Calculated properties

Task: estimate the r2SCAN result for CdBeGe2As4 (I-4, tetragonal).
Answer: heat of formation -0.2 eV atom⁻¹

Q: What does r2SCAN give for Ni2Hf2Si3 (Cmcm, orthorhombic)?
A: The heat of formation is -0.8 eV atom⁻¹.

Q: What does HSE06 give for Ga5AgS8 (P-42m, tetragonal)?
A: The heat of formation is -0.7 eV atom⁻¹.

Q: What does r2SCAN give for TaScC2 (I4_1/amd, tetragonal)?
A: The heat of formation is -0.8 eV atom⁻¹.

Q: What does r2SCAN give for Ti2Si (I4/mcm, tetragonal)?
A: The heat of formation is -0.7 eV atom⁻¹.

Task: estimate the r2SCAN+U result for VCa2O3 (Immm, orthorhombic).
Answer: heat of formation -2.8 eV atom⁻¹

Q: What does r2SCAN give for Ir3Fe5 (Cmmm, orthorhombic)?
A: The heat of formation is -0.2 eV atom⁻¹.

Q: What does r2SCAN give for manganese aluminum germanide (MnAlGe) (Fdd2, orthorhombic)?
A: The heat of formation is -0.1 eV atom⁻¹.

Q: What does r2SCAN give for NiTi5Sb3 (P6_3/mcm, hexagonal)?
A: The heat of formation is -0.6 eV atom⁻¹.

Task: estimate the HSEsol result for CdMgSeS (P3m1, trigonal).
Answer: heat of formation -1.1 eV atom⁻¹

Task: estimate the r2SCAN result for MgZnSi2P4 (I-4).
Answer: heat of formation -0.4 eV atom⁻¹

Q: What does r2SCAN give for Sc2BiO2 (I4/mmm, tetragonal)?
A: The heat of formation is -2.8 eV atom⁻¹.

Task: estimate the r2SCAN result for GaFe15Ge4 (R-3m, rhombohedral).
Answer: heat of formation 0.0 eV atom⁻¹

Q: What does r2SCAN+D4 give for C6H8O2N3Cl (P2_1/c, monoclinic)?
A: The heat of formation is -0.1 eV atom⁻¹.

Q: What does optB86b-vdW give for Pt2Te3 (R-3m)?
A: The heat of formation is -0.4 eV atom⁻¹.

Task: estimate the r2SCAN+U result for Cu5Bi2B4O14 (P-1, triclinic).
Answer: heat of formation -1.7 eV atom⁻¹

Task: estimate the r2SCAN result for Cr2MgSe4 (Fd-3m, cubic).
Answer: heat of formation -1.0 eV atom⁻¹

Q: What does HSE06 give for Ti3FeNaO8 (Cm, monoclinic)?
A: The heat of formation is -2.8 eV atom⁻¹.

Task: estimate the r2SCAN result for barium hexafluoroplatinate (BaPtF6) (R-3, rhombohedral).
Answer: heat of formation -2.7 eV atom⁻¹

Task: estimate the r2SCAN result for AuSr2N (Cmcm, orthorhombic).
Answer: heat of formation -0.7 eV atom⁻¹

Q: What does r2SCAN give for TiAl3-type Ga3Ta?
A: The heat of formation is -0.2 eV atom⁻¹.

Task: estimate the r2SCAN result for PbPd8H4 (I4/mmm, tetragonal).
Answer: heat of formation -0.2 eV atom⁻¹

Task: estimate the r2SCAN result for β-copper(I) iodide (P6_3mc, hexagonal).
Answer: heat of formation -0.2 eV atom⁻¹
Experiment gives CuI (F-43m) a formation enthalpy of -0.351 eV/atom (298.15 K).

Q: What does r2SCAN+U give for monoclinic iron phosphate (P2_1/c, monoclinic)?
A: The heat of formation is -2.2 eV atom⁻¹.
When FePO4 (heterosite, Pnma) is measured, the formation enthalpy is -299.6 kcal/mol, or -2.165 eV/atom.